First-principles data

rev-vdW-DF2//r2SCAN+rVV10 predicts that the reaction Ga(CH3)2* + H* → GaCH3* + CH4(g) (elimination from an adsorbed fragment; the group's CH3 leaves with the other site's H) at two bonded surface atoms (Ga-H and N-Ga(CH3)2) on otherwise clean GaN(10-10) (1.32 nm² cell) (remark: not checked against measurements) has a forward reaction barrier, E<sub>a</sub>,fwd of 2.14 eV and a reverse barrier height with respect to the products in their adsorbed state of 1.68 eV.
HSE06-D3(BJ)//r2SCAN+rVV10 gives the reaction O-Si(nPr)Cl2* + H → O-SiCl2* + C3H8 (ligand's removal by a hydrogen atom; following O-H* + Si(nPr)Cl3 → O-Si(nPr)Cl2* + HCl; the grafted Si is bonded to one O of the surface) on α-cristobalite SiO<sub>2</sub>(101) with single silanols (one OH per surface Si) at 4.9 per nm² (1.63 nm² simulation cell) (remark: not checked against measurements) a ΔE‡ (from the adsorbed state) of 1.12 eV, a TS energy vs. separated reactants of 1.14 eV, a reverse reaction barrier measured from an intermediate of 1.80 eV and an overall energy barrier including desorption (largest rise from any state to a later one) of 1.14 eV.
r2SCAN+rVV10 gives the reaction O-H* + Hf(MeCp)2Me(OMe) → O-Hf(MeCp)2Me* + MeOH (Hf(MeCp)2Me(OMe) = methoxo(methyl)bis(methylcyclopentadienyl)hafnium) on Cu2O(100) with 5.6 bridging OH per nm² (a model of copper's native oxide) (1.43 nm² cell) (remark: this method missed its lab check on barriers) a barrier height measured from the adsorbed state of 0.58 eV and an apparent activation energy relative to the separated reactants of -0.64 eV.
ωB97M-V//r2SCAN+rVV10 predicts that the reaction N-H* + Si(OEt)4 → N-Si(OEt)3* + EtOH (first ligand exchange) on β-Si<sub>3</sub>N<sub>4</sub> (0001) surface with NH<sub>2</sub> and NH densities of 6.0 and 6.0 nm⁻², respectively (1.50 nm² simulation cell) (remark: r2SCAN+rVV10 missed its lab check on barriers; a higher saddle may lie on the way) has a ΔE‡ (from the adsorbed state) of 1.29 eV, a TS energy vs. separated reactants of 0.40 eV, a reverse barrier height with respect to the products in their adsorbed state of 0.91 eV and an overall energy barrier including desorption (largest rise from any state to a later one) of 1.29 eV.
rev-vdW-DF2//r2SCAN+rVV10 gives the reaction NH3(g) → NH2* + H* (dissociative adsorption; NH2 goes to the Al atom and H to the N atom) at two top atoms that surface each other across a trough (bare Al and bare N) on clean AlN(10-10) (1.23 nm² cell) (remark: r2SCAN+rVV10 missed its lab check on barriers) a ΔE‡ (from the adsorbed state) of 0.14 eV, a TS energy vs. separated reactants of -1.68 eV and a reverse activation energy of 0.25 eV.
RPBE//r2SCAN+rVV10 gives the reaction Ge2H6(g) → GeH3* + GeH3* (dissociative adsorption; GeH3 goes to the Ge atom and GeH3 to the Si atom) at neighbouring atoms of two dimers in one row (bare Si and bare Ge) on Si(001)-(2×1):H surface, apart from the reacting sites (2.36 nm² simulation cell) (remark: r2SCAN+rVV10 missed its lab check on barriers) a ΔE‡ (from the adsorbed state) of 0.82 eV, a TS energy vs. separated reactants of 0.71 eV and a reverse activation energy of 2.56 eV.
rev-vdW-DF2//r2SCAN+rVV10 predicts that the reaction SiMe3(NMe2) → SiMe3* + NMe2* (dissociative adsorption) on clean MgO(100) (1.41 nm² simulation cell) (remark: r2SCAN+rVV10 missed its lab check on barriers; the saddle covers only part of the step) has a ΔE‡ (from the adsorbed state) of 1.32 eV, a TS energy vs. separated reactants of 0.66 eV, a reverse reaction barrier measured from an intermediate of 0.15 eV and an overall activation energy, largest rise from any state to a later one of 1.32 eV.
HSE06-D3(BJ)//r2SCAN+rVV10 predicts that the reaction O-H* + acetone → O-(acetone·H)* on non-crystalline Al<sub>2</sub>O<sub>3</sub> with 7.2 surface OH groups per square nanometer (1.11 nm² periodic slab model) (remark: r2SCAN+rVV10 missed its lab check on barriers; includes a surface proton's move; one patch of a glass that a learned potential made; the slab has a lower form) has a barrier height measured from the adsorbed state of 1.24 eV.
optB88-vdW//r2SCAN+rVV10 gives the reaction Mo(NtBu)2(NMe2)2 → Mo(NtBu)2(NMe2)* + NMe2* (Mo(NtBu)2(NMe2)2 = bis(tert-butylimido)bis(dimethylamido)molybdenum) on native oxide of tungsten, modeled as amorphous WO<sub>3</sub> with 4.1 OH per nm² (1.46 nm² periodic slab model) (remark: r2SCAN+rVV10 missed its lab check on barriers; a lower path may exist; one patch of a glass that a learned potential made) a barrier height measured from the adsorbed state of 0.42 eV and an apparent activation energy relative to the separated reactants of -1.27 eV.
HSE06-D3(BJ)//r2SCAN+rVV10 with a CCSD(T) cluster correction gives the reaction Cl* + H* → HCl(g) (recombinative desorption) at two bonded surface atoms (Ge-Cl and Ge-H) on otherwise H-terminated Ge(110) (1.36 nm² simulation cell) (remark: r2SCAN+rVV10 missed its lab check on barriers) a forward reaction barrier, E<sub>a</sub>,fwd of 2.21 eV, a reverse barrier height with respect to the products in their adsorbed state of 0.35 eV and an overall energy barrier including desorption (largest rise from any state to a later one) of 2.21 eV.
r2SCAN+rVV10 predicts that the reaction O-H* + MoO2Cl2 → O-MoO2Cl* + HCl on amorphous Ta2O5 with 4.7 OH per nm² (1.27 nm² cell) (remark: this method missed its lab check on barriers; a higher saddle may lie on the way; a lower path may exist; a proton moves first, over the path's highest saddle; includes a surface proton's move; one patch of a glass that a learned potential made; other bonds change too; the slab has a lower form) has a barrier height measured from the adsorbed state of 0.52 eV.
r2SCAN+rVV10 gives the reaction [C4H9S]* + Mo(PhEt)2 → [C4H9S]Mo(PhEt)* + PhEt (Mo(PhEt)2 = bis(ethylbenzene)molybdenum) at a full inhibitor layer of butanethiol (bound by BuSH → C4H9S* + ½ H2; 5.6 per nm²), less one molecule per cell, on clean TiN(100) (1.78 nm² periodic slab model) (remark: not checked against measurements; from a constrained structure, not a true saddle; its electronic state is in doubt; the reference layer relaxed to a lower form) a barrier height measured from the adsorbed state of 3.45 eV.
RPBE//r2SCAN+rVV10 gives the etch step CH3F(g) → CH3 (on 1 O) + F (on 1 Ti) (CH3F breaking its C-F bond) on bare rutile TiO2(110) (1.15 nm² cell) (remark: not checked against measurements; sensitive to the slab's thickness) a barrier height measured from the adsorbed state of 2.00 eV, an E<sub>TS</sub> relative to the separated reactants of 1.97 eV and a reverse activation energy of 2.93 eV.
ωB97M-V//r2SCAN+rVV10 predicts that the ligand transfer F* + SiHCl(CH3)2 → Cl* + SiHF(CH3)2, which hands Cl to a top Zr atom (originally bonded to 6 F) on (-111) face of β-ZrF<sub>4</sub> (in-plane supercell area: 1.80 nm2) (remark: r2SCAN+rVV10 missed its lab check on barriers; the barrier may be largely the molecule's release from another site) has a barrier height measured from the adsorbed state of 1.00 eV, an E<sub>TS</sub> relative to the separated reactants of 0.32 eV, an energy barrier of the back reaction from the adsorbed products of 0.87 eV and an overall barrier including desorption (largest rise from any state to a later one) of 1.00 eV.
HSE06-D3(BJ)//r2SCAN+rVV10 predicts that the reaction SiH2(g) → SiH2* (addition to dangling bonds; the Si atom bridges the two sites) at two neighbouring atoms of a step's edge (bare C and bare C) on otherwise H-covered 4H-SiC(0001) with bilayer steps (2.62 nm² cell) (remark: r2SCAN+rVV10 missed its lab check on barriers; a lower path may exist; a spin crossing wasn't calculated) has a ΔE‡ (from the adsorbed state) of 0.06 eV and a reverse activation energy of 0.50 eV.
rev-vdW-DF2//r2SCAN+rVV10 gives the reaction HfCp2Cl2 → Hf(C5H5)2Cl* + Cl* (HfCp2Cl2 = dichlorobis(cyclopentadienyl)hafnium) on bare TiSi<sub>2</sub>(001) in the C54 phase (1.57 nm² periodic slab model) (remark: r2SCAN+rVV10 missed its lab check on barriers; the adsorbed molecule has a nearly broken bond; the slab has a lower form) a barrier height measured from the adsorbed state of 0.55 eV.
ωB97M-V//r2SCAN+rVV10 gives the reaction PH3(g) + H* → PH2* + H2(g) (exchange with a surface group; the two bonds swap partners) at a surface Si atom on H-terminated Si(001)-(2×1) (2.36 nm² simulation cell) (remark: not checked against measurements) a ΔE‡ (from the adsorbed state) of 2.60 eV, a TS energy vs. separated reactants of 2.31 eV, a reverse barrier height with respect to the products in their adsorbed state of 2.57 eV and an overall energy barrier including desorption (largest rise from any state to a later one) of 2.60 eV.
rev-vdW-DF2//r2SCAN+rVV10 predicts that the reaction Hf(NO3)4 → Hf(NO3)4* (between the inhibitors) at a full inhibitor layer of acetylacetone (enol) (bound by Hacac → C5H7O2* + ½ H2; 2.5 per nm²) on Ru(0001) (clean surface) (1.57 nm² periodic slab model) (remark: not checked against measurements; the adsorbed precursor is ionized, so this holds only at about one per cell; the inhibitors move aside, over an unknown barrier; the top may be a constrained point on the way into the layer) has a barrier height measured from the adsorbed state of 0.83 eV.
RPBE//r2SCAN+rVV10 predicts that the reaction Cl* + AlMe2* → AlMe2Cl (ligand's removal by a reducing agent's fragment; following AlMe2Cl → AlMe2* + Cl*; the grafted Al is bonded to three Mo of the surface) on clean (110) surface of Mo (1.12 nm² simulation cell) (remark: not checked against measurements) has a forward reaction barrier, E<sub>a</sub>,fwd of 0.40 eV and an overall energy barrier including desorption (largest rise from any state to a later one) of 1.32 eV.
r2SCAN+rVV10 gives the reaction Hacac → C5H7O2* + H* (by C-H scission; Hacac = acetylacetone (enol)) on Ru(0001) surface covered by disordered RuO<sub>2</sub> with 3.8 OH/nm² (Ru native-oxide model) (1.57 nm² periodic slab model) (remark: this method missed its lab check on barriers; a structure isn't fully relaxed; its electronic state is in doubt; one patch of a glass that a learned potential made; the path was followed in a higher electronic state) a barrier height measured from the adsorbed state of 1.09 eV and an apparent activation energy relative to the separated reactants of -0.33 eV.
RPBE//r2SCAN+rVV10 gives the reaction iPrOH → C3H7O* + H* (by C-H scission; iPrOH = isopropanol) on Cu(111) (clean surface) (0.88 nm² periodic slab model) (remark: r2SCAN+rVV10 missed its lab check on barriers; a structure isn't fully relaxed) a barrier height measured from the adsorbed state of 1.50 eV and an apparent activation energy relative to the separated reactants of 1.73 eV.
HSE06-D3(BJ)//r2SCAN+rVV10 gives the reaction O-H* + BuCCH → O-(BuCCH·H)* (BuCCH = 1-hexyne) on non-crystalline HfO<sub>2</sub> with 6.7 surface OH groups per square nanometer (1.19 nm² periodic slab model) (remark: r2SCAN+rVV10 missed its lab check on barriers; a lower path may exist; one patch of a glass that a learned potential made) a barrier height measured from the adsorbed state of 1.83 eV and an apparent activation energy relative to the separated reactants of 0.69 eV.
rev-vdW-DF2//r2SCAN+rVV10 predicts that the reaction [C5H7O2]* + MoO2Cl2 → Cl* + [C5H7O2]MoO2Cl* at a full inhibitor layer of acetylacetone (enol) (bound by Hacac → C5H7O2* + ½ H2; 2.7 per nm²) on Co(0001) (clean surface) (1.47 nm² periodic slab model) (remark: not checked against measurements; a structure isn't fully relaxed; from a constrained structure, not a true saddle; the adsorbed precursor is ionized, so this holds only at about one per cell) has a barrier height measured from the adsorbed state of 0.49 eV.
rev-vdW-DF2//r2SCAN+rVV10 predicts that the etch step HCl(g) → Cl (on 3 Ag) + H (on 3 Ag) (HCl breaking its H-Cl bond) on clean Ag(111) slab (in-plane supercell area: 1.15 nm2) (remark: not checked against measurements) has a barrier height measured from the adsorbed state of 0.51 eV, an E<sub>TS</sub> relative to the separated reactants of 0.34 eV, a reverse activation energy of 0.92 eV and an overall energy barrier (largest energy rise from any state to any later state) of 0.51 eV.
ωB97M-V//r2SCAN+rVV10 predicts that the reaction aniline → NHPh* + H* (by N-H scission) on La<sub>2</sub>O<sub>3</sub>(0001) (hexagonal, hydroxylated, 10.0 OH/nm²) (1.20 nm² periodic slab model) (remark: r2SCAN+rVV10 missed its lab check on barriers; includes a rearrangement of the surface; the slab has a lower form; the surface has many forms, and lower ones may exist) has a barrier height measured from the adsorbed state of 0.52 eV.
rev-vdW-DF2//r2SCAN+rVV10 gives the reaction C4H9S* + H* → BuSH at a full inhibitor layer of butanethiol (bound by BuSH + OH* → C4H9S* + H2O; 5.2 per nm²) on non-crystalline InGaZnO<sub>4</sub> with 6.9 surface OH groups per square nanometer (1.16 nm² periodic slab model) (remark: r2SCAN+rVV10 missed its lab check on layers' densities and losses; one patch of a glass that a learned potential made; the slab has a lower form) an activation energy (E<sub>act</sub>) of 1.13 eV, a reaction energy ΔE, products in the adsorbed state of 0.99 eV, a reaction energy ΔE, products fully separated of 1.81 eV and a desorption energy of the gaseous by-product of 0.82 eV.
r2SCAN+rVV10 predicts that the reaction Ru(tmm)(CO)3 → C7H5O3Ru* + H* (by C-H scission; Ru(tmm)(CO)3 = tricarbonyl(trimethylenemethane)ruthenium) on Pt(111) (clean surface) (1.07 nm² periodic slab model) (remark: this method missed its lab check on barriers; its electronic state is in doubt; the adsorbed molecule has a nearly broken bond) has a barrier height measured from the adsorbed state of 0.94 eV.